Relaxed structures from a DFT study of Cd on Ga's site next to a vacancy of P in GaP (F-43m)

They can include metastable forms and reference structures, such as a clean host or a free molecule. Learned potentials proposed many of the starting structures, and made any amorphous part.

A periodic cell (CdGa127P127, charge -1, net moment 1 μB), relaxed in DD-r2SCAN (10.7% exact exchange):
255
Lattice="-10.8878 10.8878 10.8878 10.8878 -10.8878 10.8878 10.8878 10.8878 -10.8878" pbc="T T T"
P 9.532 12.242 -9.526
Ga 10.897 8.163 -8.159
Ga 8.168 10.886 -8.159
P 6.807 6.812 -6.798
P 9.532 9.528 -6.797
P 6.806 12.247 -6.798
Ga 10.896 5.448 -5.446
Ga 8.162 8.182 -5.426
Ga 5.443 10.887 -5.432
Ga 10.871 10.902 -5.419
Ga 8.159 13.613 -5.424
P 6.805 4.086 -4.086
P 9.532 6.811 -4.082
P 6.808 9.549 -4.056
P 9.512 12.26 -4.052
Ga 5.444 2.725 -2.723
Ga 8.168 5.448 -2.724
Ga 13.611 5.449 -2.731
Ga 5.44 8.164 -2.728
Ga 10.874 8.186 -2.708
Ga 2.723 10.881 -2.725
Ga 5.449 13.579 -2.7
Ga 2.773 16.323 -2.672
Ga 8.127 10.951 -2.65
P 6.806 1.366 -1.362
P 12.256 1.368 -1.365
P 4.072 4.085 -1.371
P 9.533 4.085 -1.368
P 14.973 4.087 -1.366
P 6.805 6.805 -1.363
P 12.247 6.811 -1.366
P 4.065 9.501 -1.367
P 1.375 12.251 -1.358
P 9.512 9.547 -1.347
P 6.775 12.307 -1.283
P 4.165 14.976 -1.29
P 1.375 17.685 -1.349
Ga 5.447 0.005 0.004
Ga 10.895 0.011 -0.003
Ga 16.337 0.002 -0.001
Ga 2.718 2.723 -0.002
Ga 8.169 2.727 -0.003
Ga 13.615 2.727 -0.001
Ga 19.055 2.717 0
Ga 5.44 5.445 -0.007
Ga 10.89 5.448 -0.002
Ga 2.71 8.15 -0.006
Ga 8.158 8.176 0.007
Ga 0.007 10.886 -0.003
Ga 5.429 10.88 -0.032
Ga 10.815 10.951 0.039
Ga 2.752 13.601 0.013
Ga 0.009 16.326 0.009
Cd 7.659 14.051 0.507
P 6.808 -1.358 1.358
P 12.251 -1.355 1.358
P 17.694 -1.361 1.364
P 4.079 1.365 1.363
P 9.527 1.366 1.36
P 14.973 1.362 1.361
P 1.356 4.081 1.362
P 6.804 4.085 1.361
P 12.252 4.086 1.361
P 17.69 4.081 1.36
P 4.081 6.801 1.36
P 9.528 6.805 1.36
P 1.352 9.511 1.358
P 6.802 9.536 1.364
P 12.221 9.549 1.357
P -1.358 12.248 1.358
P 4.074 12.21 1.363
P 9.449 12.307 1.391
P 1.374 14.966 1.362
P -1.356 17.694 1.364
Ga 5.568 13.581 2.597
Ga 5.442 -2.717 2.724
Ga 16.33 -2.723 2.724
Ga 2.717 0.004 2.728
Ga 8.162 0.005 2.719
Ga 13.611 0.002 2.723
Ga -0.005 2.722 2.728
Ga 5.44 2.726 2.726
Ga 10.889 2.725 2.722
Ga 16.335 2.719 2.728
Ga -2.726 5.439 2.727
Ga 2.722 5.442 2.721
Ga 8.172 5.445 2.725
Ga 13.616 5.442 2.725
Ga -0.007 8.157 2.72
Ga 5.451 8.169 2.714
Ga 10.893 8.164 2.726
Ga 2.717 10.872 2.721
Ga 8.197 10.88 2.737
Ga 0.007 13.61 2.719
Ga -2.722 16.336 2.725
Ga 2.755 16.309 2.725
P 4.149 14.924 4.017
P 4.081 -1.357 4.084
P 9.522 -1.362 4.075
P 14.969 -1.362 4.086
P 1.352 1.361 4.093
P 6.803 1.365 4.086
P 12.245 1.362 4.082
P -1.366 4.08 4.09
P 4.074 4.08 4.092
P 9.537 4.085 4.093
P 14.975 4.082 4.088
P -4.086 6.804 4.085
P 1.36 6.8 4.081
P 6.806 6.801 4.084
P 12.256 6.8 4.088
P -1.361 9.532 4.076
P 4.082 9.516 4.084
P 9.533 9.501 4.101
P 1.365 12.246 4.078
P 6.803 12.211 4.091
P -1.356 14.975 4.08
P 1.38 17.683 4.075
Ga 2.719 -2.719 5.446
Ga 8.16 -2.75 5.408
Ga 13.601 -2.729 5.438
Ga 5.437 0.004 5.448
Ga 10.884 -0.003 5.441
Ga 8.168 2.723 5.447
Ga 13.609 2.719 5.446
Ga 0.002 5.443 5.448
Ga 5.444 5.442 5.444
Ga -2.72 8.172 5.437
Ga 2.724 8.161 5.442
Ga 0.004 10.891 5.439
Ga 5.445 10.872 5.449
Ga 10.89 10.881 5.443
Ga -2.721 13.615 5.438
Ga 2.757 13.609 5.408
Ga 8.153 13.601 5.413
Ga 5.441 16.309 5.41
Ga 2.703 2.728 5.463
Ga -5.431 5.434 5.459
Ga 10.908 5.44 5.463
Ga 8.172 8.15 5.455
P 4.09 -4.092 6.785
P 9.515 -4.091 6.79
P 14.965 -4.088 6.797
P 1.356 -1.358 6.81
P 6.804 -1.377 6.784
P 12.243 -1.365 6.8
P 4.072 1.361 6.813
P 9.53 1.361 6.807
P 14.961 1.363 6.803
P -4.08 4.084 6.828
P 1.335 4.077 6.831
P 6.804 4.081 6.809
P 12.278 4.084 6.834
P -6.795 6.8 6.816
P -1.355 6.821 6.788
P 4.084 6.8 6.806
P 9.535 6.793 6.819
P -4.08 9.532 6.802
P 1.367 9.532 6.799
P 6.808 9.511 6.814
P -6.804 12.25 6.808
P 4.088 12.246 6.801
P -1.358 12.256 6.798
P 1.381 14.968 6.784
P 6.804 14.966 6.792
Ga 13.59 -5.448 8.146
Ga 8.156 -5.45 8.157
Ga 5.437 -2.725 8.156
Ga 10.879 -2.729 8.154
Ga 2.697 0.014 8.182
Ga 8.164 -0.01 8.155
Ga 5.437 2.722 8.17
Ga 10.898 2.718 8.172
Ga -0.07 2.763 8.236
Ga -2.671 5.443 8.172
Ga 2.717 5.443 8.163
Ga 8.168 5.436 8.175
Ga -5.437 8.168 8.17
Ga 0.008 8.169 8.157
Ga 5.445 8.157 8.172
Ga 10.899 8.159 8.174
Ga -8.163 10.885 8.17
Ga -2.719 10.898 8.159
Ga 2.726 10.891 8.162
Ga 8.169 10.886 8.158
Ga 0.012 13.616 8.153
Ga 5.446 13.61 8.159
P 9.521 -6.81 9.521
P 6.802 -4.082 9.522
P 12.234 -4.095 9.518
P 4.074 -1.36 9.521
P 9.527 -1.363 9.522
P 1.329 1.372 9.542
P 6.804 1.354 9.522
P 4.076 4.08 9.531
P 9.533 4.078 9.533
P -4.045 6.822 9.51
P 1.378 6.821 9.52
P 6.806 6.798 9.535
P -6.798 9.526 9.531
P -1.347 9.548 9.513
P 4.09 9.532 9.526
P 9.532 9.525 9.527
P 6.808 12.248 9.523
P -1.438 4.095 9.604
Ga -0.006 5.443 10.836
Ga 10.879 -5.452 10.885
Ga 5.441 -5.44 10.888
Ga 2.704 -2.706 10.892
Ga 8.164 -2.723 10.885
Ga 5.437 -0.002 10.886
Ga 2.701 2.725 10.894
Ga 8.166 2.717 10.887
Ga 5.439 5.439 10.891
Ga -8.13 8.138 10.893
Ga -2.703 8.19 10.869
Ga 2.729 8.172 10.885
Ga 8.168 8.165 10.89
Ga -10.877 10.878 10.89
Ga -5.254 5.421 10.971
P 4.076 -4.075 12.246
P 9.519 -4.09 12.247
P 6.802 -1.361 12.247
P 4.076 1.359 12.247
P 1.338 4.084 12.246
P -1.344 6.823 12.21
P -9.507 9.511 12.25
P 6.805 4.081 12.251
P -6.746 6.762 12.251
P 4.08 6.804 12.251
Ga -2.806 5.421 13.419
Ga 5.442 -2.723 13.612
Ga 2.71 -0.001 13.61
Ga 8.166 0.002 13.604
Ga -0.022 2.691 13.604
Ga 5.438 2.719 13.607
Ga 2.707 5.434 13.596
Ga -0.004 8.168 13.603
P -1.432 4.088 14.888
P -4.086 6.763 14.912
P 4.08 -1.362 14.972
P 1.363 1.363 14.98
P 6.805 1.362 14.968
P 4.078 4.082 14.966
P 1.35 6.8 14.96
Ga 2.728 -2.729 16.34
Ga 5.442 0.002 16.33
Ga 2.72 2.719 16.332
Ga -0.05 5.436 16.28
Ga 5.44 5.442 16.325
P 1.365 -1.365 17.698
P -1.365 1.363 17.678
P 1.332 4.084 17.663
Ga -0.006 2.718 19.043
P 1.359 1.361 20.411

A periodic cell (CdGa127P127, charge -2), relaxed in DD-r2SCAN (10.7% exact exchange):
255
Lattice="-10.8878 10.8878 10.8878 10.8878 -10.8878 10.8878 10.8878 10.8878 -10.8878" pbc="T T T"
Cd 11.035 10.385 -10.385
P 9.485 12.236 -9.472
Ga 10.838 8.448 -8.448
P 12.174 6.944 -6.944
P 9.455 9.513 -6.802
Ga 10.894 5.531 -5.531
Ga 13.587 8.16 -5.508
Ga 10.889 10.865 -5.535
Ga 8.131 8.179 -5.442
Ga 8.157 13.609 -5.445
P 6.809 4.092 -4.092
P 12.237 4.132 -4.131
P 17.695 4.074 -4.074
P 9.518 6.819 -4.101
P 6.769 9.531 -4.067
P 12.243 9.525 -4.12
P 9.539 12.231 -4.121
P 4.058 12.266 -4.054
Ga 10.899 2.754 -2.753
Ga 5.454 2.73 -2.729
Ga 16.335 2.712 -2.712
Ga 2.72 5.426 -2.714
Ga 8.174 5.455 -2.736
Ga 13.61 5.454 -2.744
Ga 5.426 8.167 -2.709
Ga 10.887 8.177 -2.748
Ga 2.707 10.897 -2.699
Ga 8.165 10.892 -2.744
Ga 5.43 13.633 -2.707
Ga 2.696 16.458 -2.596
P 6.864 1.391 -1.39
P 12.247 1.378 -1.378
P 17.685 1.352 -1.352
P 4.095 4.083 -1.36
P 9.544 4.103 -1.372
P 14.964 4.091 -1.371
P 6.807 6.808 -1.363
P 12.252 6.818 -1.375
P 9.522 9.529 -1.373
P 6.805 12.255 -1.366
P 1.36 6.789 -1.345
P 4.07 9.529 -1.345
P 1.353 12.266 -1.344
P 4.076 15.002 -1.34
P 1.355 1.235 -1.235
P 1.423 17.896 -1.166
Ga 5.509 0.043 -0.042
Ga 10.897 0.007 -0.007
Ga 16.326 -0.008 0.008
Ga 2.727 2.682 -0.035
Ga 8.196 2.741 -0.006
Ga 13.607 2.731 -0.004
Ga 19.06 2.682 0.04
Ga 0.002 5.41 0.014
Ga 5.452 5.44 -0.002
Ga 16.326 5.444 0.003
Ga 10.898 5.461 -0.006
Ga 2.717 8.157 0.011
Ga 8.166 8.171 -0.005
Ga -0.007 10.894 0.005
Ga 5.444 10.895 0.001
Ga 10.881 10.883 -0.006
Ga 2.714 13.638 0.017
Ga 0.001 16.423 0.023
P 4.138 1.368 1.319
P 6.82 -1.359 1.36
P 12.25 -1.361 1.362
P 17.682 -1.363 1.363
P 9.541 1.365 1.362
P 14.958 1.368 1.362
P 1.363 4.042 1.359
P 6.824 4.087 1.358
P 12.249 4.095 1.362
P 17.676 4.08 1.363
P 4.085 6.795 1.365
P 9.53 6.813 1.361
P 1.355 9.527 1.363
P 6.804 9.528 1.363
P 12.243 9.526 1.361
P 9.525 12.245 1.363
P 4.085 12.261 1.362
P 1.356 15.008 1.363
Ga 2.825 -0.354 2.31
Ga 10.896 -2.73 2.73
Ga 16.323 -2.715 2.715
Ga 8.179 -0.006 2.718
Ga 13.604 0.012 2.734
Ga -0.008 2.657 2.722
Ga 5.457 2.71 2.707
Ga 10.894 2.729 2.727
Ga 16.308 2.736 2.735
Ga -2.722 5.421 2.728
Ga 2.713 5.414 2.705
Ga 8.173 5.448 2.725
Ga 13.6 5.462 2.732
Ga -0.005 8.155 2.716
Ga 5.444 8.159 2.724
Ga 10.883 8.172 2.733
Ga 2.721 10.894 2.716
Ga 8.162 10.888 2.732
Ga -0.001 13.636 2.711
Ga 5.441 13.627 2.728
Ga 2.699 16.396 2.728
Ga 5.499 -2.755 2.755
Ga 19.008 0.035 2.762
P 1.423 1.166 3.88
P 4.104 -1.386 4.048
P 6.854 -4.106 4.106
P 12.244 -4.101 4.101
P 17.665 -4.085 4.086
P 9.541 -1.361 4.092
P 14.955 -1.36 4.091
P 6.819 1.356 4.078
P 12.253 1.386 4.109
P 17.634 1.377 4.116
P -1.35 4.066 4.086
P 4.078 4.053 4.064
P 9.534 4.086 4.089
P 14.953 4.103 4.1
P -4.083 6.798 4.089
P 1.357 6.789 4.071
P 6.805 6.799 4.09
P 12.245 6.817 4.099
P -1.358 9.527 4.075
P 4.077 9.527 4.076
P 9.521 9.527 4.097
P -4.081 12.251 4.08
P 1.364 12.263 4.07
P 6.802 12.255 4.091
P -1.369 14.989 4.069
P 4.072 15.001 4.073
Ga 2.696 2.596 5.318
Ga 5.452 -5.448 5.448
Ga 16.318 -5.442 5.443
Ga 5.44 -0.015 5.415
Ga 8.168 2.718 5.443
Ga -0.003 5.425 5.438
Ga 5.431 5.422 5.432
Ga -2.715 8.163 5.44
Ga 2.713 8.156 5.427
Ga -5.436 10.891 5.448
Ga 0.01 10.894 5.427
Ga 5.438 10.885 5.444
Ga -2.714 13.624 5.433
Ga 2.722 13.632 5.435
Ga 10.899 -5.479 5.479
Ga 8.193 -2.731 5.463
Ga 13.603 -2.724 5.452
Ga 10.892 0.009 5.456
Ga 16.295 0.012 5.469
Ga 13.596 2.769 5.492
Ga 10.885 5.45 5.463
Ga -5.457 5.456 5.467
Ga 8.165 8.161 5.467
Ga 10.889 10.874 5.478
Ga 8.18 13.59 5.473
P 1.369 4.013 6.735
P 4.072 -4.073 6.775
P 9.54 -4.1 6.827
P 14.958 -4.088 6.814
P 6.811 -1.363 6.796
P 12.246 -1.36 6.819
P 4.076 1.34 6.774
P 9.535 1.373 6.817
P -4.086 4.088 6.813
P 6.801 4.075 6.8
P -6.809 6.824 6.835
P -1.354 6.799 6.802
P 4.065 6.788 6.785
P 9.538 6.802 6.823
P -4.064 9.53 6.801
P 1.362 9.526 6.793
P 6.788 9.525 6.808
P -6.793 12.248 6.805
P 9.528 12.227 6.843
P -1.343 12.26 6.785
P 4.076 12.259 6.798
P 12.238 -6.854 6.855
P 12.257 4.153 6.875
Ga 5.441 -2.728 8.149
Ga 2.714 -0.017 8.138
Ga -0.004 2.703 8.135
Ga 5.43 2.707 8.143
Ga 2.708 5.396 8.119
Ga -2.692 10.894 8.147
Ga 8.18 -5.473 8.186
Ga 10.894 -2.732 8.184
Ga 8.166 0.001 8.165
Ga 10.884 2.753 8.185
Ga -2.719 5.445 8.17
Ga 8.157 5.446 8.167
Ga -5.431 8.181 8.178
Ga 0.006 8.161 8.159
Ga 5.42 8.153 8.152
Ga 10.88 8.166 8.231
Ga 8.172 10.848 8.206
Ga -8.161 10.923 8.206
Ga 2.72 10.892 8.157
Ga 10.925 -8.27 8.27
P 9.528 -6.843 9.549
P 6.802 -4.091 9.52
P 4.085 -1.361 9.515
P 9.525 -1.363 9.531
P 1.353 1.344 9.51
P 6.805 1.367 9.521
P -1.353 4.071 9.515
P 4.058 4.054 9.51
P 9.539 4.122 9.545
P -4.069 6.81 9.532
P 1.365 6.779 9.502
P 6.746 6.772 9.511
P -1.347 9.526 9.523
P 4.07 9.526 9.52
P 9.485 9.472 9.54
P -6.75 9.569 9.521
Ga 2.721 -2.715 10.882
Ga 8.162 -2.732 10.888
Ga 5.444 -0.001 10.881
Ga -2.722 2.723 10.887
Ga 2.707 2.7 10.879
Ga 8.165 2.744 10.884
Ga 0.004 5.432 10.88
Ga 5.407 5.419 10.877
Ga -5.448 5.473 10.903
Ga 8.12 8.126 10.853
Ga -2.709 8.17 10.894
Ga 2.716 8.154 10.876
Ga -8.063 8.578 11.243
P 4.077 -4.076 12.249
P 9.521 -4.097 12.248
P 6.804 -1.363 12.248
P 4.07 1.345 12.247
P 9.522 1.373 12.247
P 1.358 4.069 12.249
P 6.769 4.067 12.245
P -1.347 6.796 12.249
P 4.068 6.798 12.248
P -4.077 4.092 12.251
P -6.783 6.84 12.274
P 9.455 6.802 12.263
Ga 5.444 -2.724 13.617
Ga 2.717 -0.01 13.619
Ga 8.166 0.005 13.605
Ga 0.007 2.704 13.62
Ga 5.426 2.709 13.609
Ga -2.695 5.425 13.619
Ga 2.715 5.436 13.612
Ga 8.131 5.442 13.597
P 4.085 -1.365 14.981
P 1.36 1.346 14.987
P -1.348 4.061 14.988
P 4.07 4.074 14.976
Ga 2.72 2.714 16.35
Ga 2.713 -2.705 16.362
P 1.363 -1.359 17.734
